First-principles data

## surface reaction CH3CCC(CH3)O_ads → CH3CCCCH3_ads + O_ads on single-crystal Mo(110)
r2SCAN+rVV10//rev-vdW-DF2 results
remark: not checked against measurements
ΔE_rxn (species adsorbed separately): -1.50 eV

## Ti-decorated (11-24)[1-100] symmetric tilt grain boundary in hcp Ru, substitutional solute on the Ru site, 3.1 atoms nm⁻²
DFT (r2SCAN) results
minimum Ti–Ru separation: 2.75 Å
Bader charge qB of the Ti impurity: 1.45 e
expansion normal to the boundary relative to the clean boundary: 0.06 Å

## BaSnO3 (perovskite), (001) layer biaxially strained by 0%, I4/mcm space group, pseudocubic a axis no longer than b
DFT (PBEsol) results
remark: the same calculation in r2SCAN+rVV10 missed its lab check; its symmetry isn't settled; the gap is narrow, which makes responses unsure; r2SCAN+rVV10 missed a lab check of how strain shifts anatase's soft mode
relative weight of the soft mode in the phonon part of the permittivity (E ∥ a): 0.36
fractional soft-mode contribution to ε_ion along b: 0.38
relative contribution of the soft mode to the lattice dielectric constant along c: 0.39

## N2O adsorbed on bare α-quartz SiO2(0001) with siloxane-bridge termination, adsorbed without dissociation, 0.70/nm²
r2SCAN+rVV10 results
surface deformation energy: 0.00 eV
adsorbate deformation energy: 0.00 eV
E_int between the deformed adsorbate and surface: -0.22 eV
nonlocal vdW term of the adsorption energy: -0.12 eV
change in zero-point energy upon adsorption: 0.02 eV
highest harmonic vibrational frequency of the adsorbate: 2345 cm^-1

## dissociative electron attachment to gas-phase VOF2 yielding F⁻ and VOF
r2SCAN-D4//ωB97X-D3(BJ) results
remark: not checked against measurements
thermochemical reaction threshold ΔE(0 K): 2.76 eV

## electron-induced cleavage of a free RhBr(CO)2 molecule into neutral RhBr(CO), the CO⁺ fragment ion and 2 outgoing electrons
B2GP-PLYP-D3(BJ)//ωB97X-D3(BJ) results
remark: not checked against measurements
thermochemical reaction threshold ΔE(0 K): 16.16 eV

## a-InZnO (In:Zn = 1:5), Zn atom (bonded to 3 O; to 4 O without the defect; 2.38 Å from the defect) at an O vacancy (charge 0; the missing O was bonded to 1 In and 4 Zn; nearest metals Zn at 1.7 Å, Zn at 1.7 Å, In at 2.3 Å, Zn at 2.3 Å and Zn at 2.4 Å)
DFT (r2SCAN) results
remark: such values missed their lab check; a learned potential made the glass; it may ionize in a larger cell
⁶⁷Zn quadrupolar coupling constant C_Q: 49.1 MHz
asymmetry parameter η of the electric field gradient tensor: 0.51

## InGaZnO4 (P2/m), O_i, Ga and Zn ordered in rows, charge +1, spin 1/2, about Cs symmetry, nucleus: O with 1 Zn at 2.00 Å and 3 In at 2.15 to 2.18 Å, 3.8 Å from the atom with the most spin, mean of 2 alike
hybrid DFT (HSE06) results
remark: the state is in doubt
local p-channel spin population (PAW-sphere projection): 0.023 electrons